Calculated properties

When BP (space group F-43m) doped with 6.7×10²⁰ cm⁻³ Sn occupying 1.56% of the B sublattice (without spin-orbit coupling, periodic arrangement of neutral dopant atoms, undoped bulk r2SCAN cell dimensions) is calculated with r2SCAN meta-GGA (remark: the same calculation in HSE06 missed its lab check), the E_F − E_V is 1.511 eV, the optical effective mass of electrons m*_opt is 0.379 m_e and the ħω_p is 1.56 eV.
When CdTe (space group F-43m) doped with 4.5×10²⁰ cm⁻³ I occupying 3.12% of the Te sublattice (periodically repeated neutral impurity, at the pure host's r2SCAN+rVV10 lattice constants, SOC not included) is calculated with LAK on r2SCAN geometries (remark: the same calculation in HSE06 missed its lab check; the sampled k-points may miss some valleys), the E_F − E_V is 2.365 eV, the optical band gap widening is 1.067 eV, the optical effective mass of electrons m*_opt is 0.360 m_e and the ħω_p is 1.31 eV.
When BAs (space group F-43m) doped with 5.7×10²⁰ cm⁻³ Si occupying 1.56% of the B sublattice (without spin-orbit coupling, periodic arrangement of neutral dopant atoms, undoped bulk r2SCAN cell dimensions) is calculated with TASK on r2SCAN geometries (remark: the same calculation in HSE06 missed its lab check), the E_F − E_V is 1.723 eV, the optical effective mass of electrons m*_opt is 0.316 m_e and the ħω_p is 1.58 eV.
When wurtzite CdSe (P63mc) with Cl on 1.39% of the Se sites (2.4×10²⁰ cm⁻³) (periodic array of neutral dopants, at the undoped r2SCAN+rVV10 lattice, no spin-orbit coupling) is calculated with TASK on r2SCAN geometries (remark: the same calculation in HSE06 missed its lab check), the E_F − E_V is 2.735 eV, the optical band gap widening is 0.745 eV, the optical effective mass of electrons m*_opt is 0.277 m_e and the ħω_p is 1.10 eV.
We ran r2SCAN meta-GGA on Ti-doped β-Ga₂O₃ (C2/m, 1.67% of Ga sites substituted, 6.3×10²⁰ cm⁻³) (ordered array of neutral impurities, 6 nearest-neighbor O, pure host's r2SCAN lattice, spin-orbit coupling neglected) (remark: the same calculation in HSE06 missed its lab check; dopant states pin the Fermi level, so the carrier count is an estimate) and found that its E_F − E_V is 3.334 eV and its optical band gap widening is 0.371 eV.
When ZnO (space group P63mc) with 2.08% Ce occupancy of the Zn sites (8.8×10²⁰ Ce atoms per cm³) (supercell with periodic neutral dopants, lattice constants from r2SCAN for the undoped host, m site, no spin-orbit) is calculated with LAK on r2SCAN geometries (remark: the same calculation in HSE06 missed its lab check; another form is close in energy, and other methods may prefer it; the relaxation didn't fully converge), the E_F − E_V is 2.518 eV, the optical band gap widening is 1.171 eV, the optical effective mass of electrons m*_opt is 0.458 m_e and the ħω_p is 1.63 eV.
We ran LAK on r2SCAN geometries on cubic SrTiO3 (Pm-3m) with Y on 3.7% of the Sr sites (6.2×10²⁰ cm⁻³) (periodic array of neutral dopants, at the undoped r2SCAN lattice, no spin-orbit coupling) (remark: the same calculation in HSE06 missed its lab check; forms that distort the whole host were lower) and found that its E_F − E_V is 2.659 eV, its optical effective mass of electrons m*_opt is 0.761 m_e and its ħω_p is 1.06 eV.